Calculated properties

r²SCAN on HSE06 geometries predicts that the V$_{O}$-V$_{O}$ associate in m-zirconia (charge -1, spin 1/2, on the O site with 4 Zr at a mean 2.21 Å and the O site with 4 Zr at a mean 2.21 Å, about Ci symmetry, nucleus: Zr with 6 O at 2.05 to 2.29 Å, 3.36 Å from the atom with the most spin, mean of 2 alike) (remark: hardly checked against measurements for such a metal; much of the isotropic part may be the PAW potential's error; the isotropic part is numerically unsure by about 3 MHz; the orbital term is left out, and may be large; the isotropic part lacks core polarization; in a test radical the isotropic part was over 25% off the all-electron value) has a ⁹¹Zr isotropic hyperfine coupling constant of 15.4 MHz.
r²SCAN on HSE06 geometries gives Al on Hf's site next to a vacancy of O in HfZrO4 (Pc) (polar orthorhombic phase, Hf and Zr in alternate (001) planes, charge 0, spin 1/2, on the O site with 2 Hf and 2 Zr at a mean 2.19 Å, about C1 symmetry, nucleus: Zr with 6 O at 2.04 to 2.28 Å, 3.45 Å from the atom with the most spin) (remark: hardly checked against measurements for such a metal; much of the isotropic part may be the PAW potential's error; the isotropic part is numerically unsure by about 3 MHz; the orbital term is left out, and may be large; the isotropic part lacks core polarization; in a test radical the isotropic part was over 25% off the all-electron value) a ⁹¹Zr isotropic hyperfine coupling constant of -7.22 MHz.